First-principles data

## HfUN2 (R-3m)
r2SCAN results
Drude plasma frequency: 4.24 eV
rms Fermi velocity ⟨v_F²⟩^(1/2): 5.31 ×10⁵ m/s
product of resistivity and mean free path: 15.7 ×10⁻¹⁶ Ω m²
minimum plasma energy ħω_p: 4.03 eV
Drude plasma energy (maximum over directions): 4.62 eV
ρ × λ (best axis): 13.5 ×10⁻¹⁶ Ω m²

## Ga3InZn2 (C2/m)
r2SCAN results
Drude plasma frequency: 5.45 eV
rms Fermi velocity ⟨v_F²⟩^(1/2): 8.95 ×10⁵ m/s
product of resistivity and mean free path: 15.6 ×10⁻¹⁶ Ω m²
minimum plasma energy ħω_p: 4.79 eV
Drude plasma energy (maximum over directions): 6.08 eV
ρ × λ (best axis): 13.2 ×10⁻¹⁶ Ω m²

## HfInS2 (R3m)
r2SCAN results
Drude plasma frequency: 3.92 eV
rms Fermi velocity ⟨v_F²⟩^(1/2): 5.82 ×10⁵ m/s
product of resistivity and mean free path: 19.8 ×10⁻¹⁶ Ω m²
minimum plasma energy ħω_p: 1.47 eV
Drude plasma energy (maximum over directions): 4.68 eV
ρ × λ (best axis): 14.0 ×10⁻¹⁶ Ω m²

## Ga2Rh5As (Pbam)
r2SCAN results
Drude plasma frequency: 2.56 eV
rms Fermi velocity ⟨v_F²⟩^(1/2): 2.22 ×10⁵ m/s
product of resistivity and mean free path: 18.2 ×10⁻¹⁶ Ω m²
minimum plasma energy ħω_p: 2.22 eV
Drude plasma energy (maximum over directions): 2.96 eV
ρ × λ (best axis): 14.2 ×10⁻¹⁶ Ω m²

## ZnAu9Ag2 (P4/mmm)
r2SCAN results
Drude plasma frequency: 7.48 eV
rms Fermi velocity ⟨v_F²⟩^(1/2): 11.5 ×10⁵ m/s
product of resistivity and mean free path: 10.4 ×10⁻¹⁶ Ω m²
minimum plasma energy ħω_p: 7.36 eV
Drude plasma energy (maximum over directions): 7.54 eV
ρ × λ (best axis): 10.2 ×10⁻¹⁶ Ω m²

## ZnPtRhTi (F-43m)
r2SCAN results
Drude plasma frequency: 4.50 eV
rms Fermi velocity ⟨v_F²⟩^(1/2): 3.71 ×10⁵ m/s
product of resistivity and mean free path: 9.88 ×10⁻¹⁶ Ω m²

## IrCoGe (Pnma)
r2SCAN results
Drude plasma frequency: 3.48 eV
rms Fermi velocity ⟨v_F²⟩^(1/2): 3.54 ×10⁵ m/s
product of resistivity and mean free path: 16.5 ×10⁻¹⁶ Ω m²
minimum plasma energy ħω_p: 3.00 eV
Drude plasma energy (maximum over directions): 3.76 eV
ρ × λ (best axis): 14.4 ×10⁻¹⁶ Ω m²

## CdSr3Li (Cmcm)
r2SCAN results
Drude plasma frequency: 3.13 eV
rms Fermi velocity ⟨v_F²⟩^(1/2): 3.72 ×10⁵ m/s
product of resistivity and mean free path: 20.5 ×10⁻¹⁶ Ω m²
minimum plasma energy ħω_p: 2.74 eV
Drude plasma energy (maximum over directions): 3.32 eV
ρ × λ (best axis): 18.4 ×10⁻¹⁶ Ω m²

## Sc6BiP2Te3 (C2/m)
r2SCAN results
Drude plasma frequency: 2.18 eV
rms Fermi velocity ⟨v_F²⟩^(1/2): 3.60 ×10⁵ m/s
product of resistivity and mean free path: 39.7 ×10⁻¹⁶ Ω m²
minimum plasma energy ħω_p: 1.65 eV
Drude plasma energy (maximum over directions): 2.95 eV
ρ × λ (best axis): 21.5 ×10⁻¹⁶ Ω m²

## MoSc2BiO8 (Cmmm)
r2SCAN results
Drude plasma frequency: 2.76 eV
rms Fermi velocity ⟨v_F²⟩^(1/2): 4.94 ×10⁵ m/s
product of resistivity and mean free path: 36.4 ×10⁻¹⁶ Ω m²
minimum plasma energy ħω_p: 0.12 eV
Drude plasma energy (maximum over directions): 3.99 eV
ρ × λ (best axis): 19.0 ×10⁻¹⁶ Ω m²

## Pd2Mg3 (R-3)
r2SCAN results
Drude plasma frequency: 5.43 eV
rms Fermi velocity ⟨v_F²⟩^(1/2): 7.71 ×10⁵ m/s
product of resistivity and mean free path: 13.7 ×10⁻¹⁶ Ω m²
minimum plasma energy ħω_p: 5.20 eV
Drude plasma energy (maximum over directions): 5.85 eV
ρ × λ (best axis): 12.4 ×10⁻¹⁶ Ω m²

## RhNi3B2 (C2/m)
r2SCAN results
Drude plasma frequency: 4.04 eV
rms Fermi velocity ⟨v_F²⟩^(1/2): 4.13 ×10⁵ m/s
product of resistivity and mean free path: 13.4 ×10⁻¹⁶ Ω m²
minimum plasma energy ħω_p: 3.62 eV
Drude plasma energy (maximum over directions): 4.36 eV
ρ × λ (best axis): 12.4 ×10⁻¹⁶ Ω m²

## Pd2Pt5Sb (Pbam)
r2SCAN results
Drude plasma frequency: 3.54 eV
rms Fermi velocity ⟨v_F²⟩^(1/2): 3.12 ×10⁵ m/s
product of resistivity and mean free path: 13.8 ×10⁻¹⁶ Ω m²
minimum plasma energy ħω_p: 3.18 eV
Drude plasma energy (maximum over directions): 3.89 eV
ρ × λ (best axis): 12.2 ×10⁻¹⁶ Ω m²

## Hg3Eu (P63/mmc)
r2SCAN results
Drude plasma frequency: 4.44 eV
rms Fermi velocity ⟨v_F²⟩^(1/2): 5.81 ×10⁵ m/s
product of resistivity and mean free path: 15.3 ×10⁻¹⁶ Ω m²
minimum plasma energy ħω_p: 4.29 eV
Drude plasma energy (maximum over directions): 4.52 eV
ρ × λ (best axis): 15.0 ×10⁻¹⁶ Ω m²

## Au2Cu3Pt2 (C2/m)
r2SCAN results
Drude plasma frequency: 5.81 eV
rms Fermi velocity ⟨v_F²⟩^(1/2): 7.16 ×10⁵ m/s
product of resistivity and mean free path: 11.0 ×10⁻¹⁶ Ω m²
minimum plasma energy ħω_p: 5.21 eV
Drude plasma energy (maximum over directions): 6.45 eV
ρ × λ (best axis): 8.38 ×10⁻¹⁶ Ω m²

## Mo2W3V2 (C2/m)
r2SCAN results
Drude plasma frequency: 6.45 eV
rms Fermi velocity ⟨v_F²⟩^(1/2): 7.21 ×10⁵ m/s
product of resistivity and mean free path: 9.09 ×10⁻¹⁶ Ω m²
minimum plasma energy ħω_p: 6.15 eV
Drude plasma energy (maximum over directions): 6.69 eV
ρ × λ (best axis): 8.63 ×10⁻¹⁶ Ω m²

## Ir3Rh3Np2 (Pmmm)
r2SCAN results
Drude plasma frequency: 4.99 eV
rms Fermi velocity ⟨v_F²⟩^(1/2): 4.15 ×10⁵ m/s
product of resistivity and mean free path: 8.94 ×10⁻¹⁶ Ω m²
minimum plasma energy ħω_p: 4.10 eV
Drude plasma energy (maximum over directions): 5.51 eV
ρ × λ (best axis): 7.32 ×10⁻¹⁶ Ω m²

## TiW (P4/nmm)
r2SCAN results
Drude plasma frequency: 5.17 eV
rms Fermi velocity ⟨v_F²⟩^(1/2): 4.42 ×10⁵ m/s
product of resistivity and mean free path: 8.79 ×10⁻¹⁶ Ω m²
minimum plasma energy ħω_p: 4.27 eV
Drude plasma energy (maximum over directions): 5.56 eV
ρ × λ (best axis): 7.72 ×10⁻¹⁶ Ω m²

## ZnCo2Cr (P4/mmm)
r2SCAN results
Drude plasma frequency: 4.27 eV
rms Fermi velocity ⟨v_F²⟩^(1/2): 3.86 ×10⁵ m/s
product of resistivity and mean free path: 10.9 ×10⁻¹⁶ Ω m²
minimum plasma energy ħω_p: 3.82 eV
Drude plasma energy (maximum over directions): 4.47 eV
ρ × λ (best axis): 9.49 ×10⁻¹⁶ Ω m²

## ZnAuZr (P63/mmc)
r2SCAN results
Drude plasma frequency: 5.23 eV
rms Fermi velocity ⟨v_F²⟩^(1/2): 6.37 ×10⁵ m/s
product of resistivity and mean free path: 11.8 ×10⁻¹⁶ Ω m²
minimum plasma energy ħω_p: 3.45 eV
Drude plasma energy (maximum over directions): 7.62 eV
ρ × λ (best axis): 5.81 ×10⁻¹⁶ Ω m²

## Al14GaMg (Amm2)
r2SCAN results
Drude plasma frequency: 9.25 eV
rms Fermi velocity ⟨v_F²⟩^(1/2): 11.9 ×10⁵ m/s
product of resistivity and mean free path: 7.24 ×10⁻¹⁶ Ω m²
minimum plasma energy ħω_p: 8.90 eV
Drude plasma energy (maximum over directions): 9.77 eV
ρ × λ (best axis): 6.69 ×10⁻¹⁶ Ω m²

## Pt2ScSi (Cmcm)
r2SCAN results
Drude plasma frequency: 3.73 eV
rms Fermi velocity ⟨v_F²⟩^(1/2): 5.92 ×10⁵ m/s
product of resistivity and mean free path: 22.5 ×10⁻¹⁶ Ω m²
minimum plasma energy ħω_p: 2.87 eV
Drude plasma energy (maximum over directions): 5.00 eV
ρ × λ (best axis): 13.2 ×10⁻¹⁶ Ω m²

## Ag3LaSr2 (Cmmm)
r2SCAN results
Drude plasma frequency: 3.48 eV
rms Fermi velocity ⟨v_F²⟩^(1/2): 4.14 ×10⁵ m/s
product of resistivity and mean free path: 18.3 ×10⁻¹⁶ Ω m²
minimum plasma energy ħω_p: 3.06 eV
Drude plasma energy (maximum over directions): 3.75 eV
ρ × λ (best axis): 16.1 ×10⁻¹⁶ Ω m²

## CrNb2B2 (P4/mbm)
r2SCAN results
Drude plasma frequency: 2.84 eV
rms Fermi velocity ⟨v_F²⟩^(1/2): 3.57 ×10⁵ m/s
product of resistivity and mean free path: 23.9 ×10⁻¹⁶ Ω m²
minimum plasma energy ħω_p: 2.71 eV
Drude plasma energy (maximum over directions): 3.09 eV
ρ × λ (best axis): 19.5 ×10⁻¹⁶ Ω m²

## W2Ce2N5H (Amm2)
r2SCAN results
Drude plasma frequency: 2.78 eV
rms Fermi velocity ⟨v_F²⟩^(1/2): 2.37 ×10⁵ m/s
product of resistivity and mean free path: 22.6 ×10⁻¹⁶ Ω m²
minimum plasma energy ħω_p: 1.49 eV
Drude plasma energy (maximum over directions): 3.44 eV
ρ × λ (best axis): 17.1 ×10⁻¹⁶ Ω m²

## Au2LaSi (Cmcm)
r2SCAN results
Drude plasma frequency: 3.80 eV
rms Fermi velocity ⟨v_F²⟩^(1/2): 4.86 ×10⁵ m/s
product of resistivity and mean free path: 17.5 ×10⁻¹⁶ Ω m²
minimum plasma energy ħω_p: 3.33 eV
Drude plasma energy (maximum over directions): 4.57 eV
ρ × λ (best axis): 12.4 ×10⁻¹⁶ Ω m²

## SnCuPtSc (F-43m)
r2SCAN results
Drude plasma frequency: 3.94 eV
rms Fermi velocity ⟨v_F²⟩^(1/2): 5.64 ×10⁵ m/s
product of resistivity and mean free path: 18.2 ×10⁻¹⁶ Ω m²

## InLa2Ge2 (Pbam)
r2SCAN results
Drude plasma frequency: 2.34 eV
rms Fermi velocity ⟨v_F²⟩^(1/2): 3.82 ×10⁵ m/s
product of resistivity and mean free path: 36.4 ×10⁻¹⁶ Ω m²
minimum plasma energy ħω_p: 1.44 eV
Drude plasma energy (maximum over directions): 3.30 eV
ρ × λ (best axis): 18.4 ×10⁻¹⁶ Ω m²

## Al4Ni2Ca (Pnma)
r2SCAN results
Drude plasma frequency: 4.17 eV
rms Fermi velocity ⟨v_F²⟩^(1/2): 5.30 ×10⁵ m/s
product of resistivity and mean free path: 15.7 ×10⁻¹⁶ Ω m²
minimum plasma energy ħω_p: 2.24 eV
Drude plasma energy (maximum over directions): 5.92 eV
ρ × λ (best axis): 8.32 ×10⁻¹⁶ Ω m²

## RhS4 (P21/c)
r2SCAN+rVV10 results
Drude plasma frequency: 2.39 eV
rms Fermi velocity ⟨v_F²⟩^(1/2): 2.65 ×10⁵ m/s
product of resistivity and mean free path: 24.6 ×10⁻¹⁶ Ω m²
minimum plasma energy ħω_p: 0.98 eV
Drude plasma energy (maximum over directions): 3.40 eV
ρ × λ (best axis): 13.1 ×10⁻¹⁶ Ω m²

## Ce2KSe4 (Imma)
r2SCAN+rVV10 results
Drude plasma frequency: 0.10 eV
rms Fermi velocity ⟨v_F²⟩^(1/2): 0.08 ×10⁵ m/s
product of resistivity and mean free path: 402 ×10⁻¹⁶ Ω m²
minimum plasma energy ħω_p: 0.07 eV
Drude plasma energy (maximum over directions): 0.14 eV
ρ × λ (best axis): 232 ×10⁻¹⁶ Ω m²

## CrW2V3 (Cmmm)
r2SCAN results
Drude plasma frequency: 5.33 eV
rms Fermi velocity ⟨v_F²⟩^(1/2): 4.39 ×10⁵ m/s
product of resistivity and mean free path: 8.44 ×10⁻¹⁶ Ω m²
minimum plasma energy ħω_p: 3.85 eV
Drude plasma energy (maximum over directions): 6.50 eV
ρ × λ (best axis): 5.63 ×10⁻¹⁶ Ω m²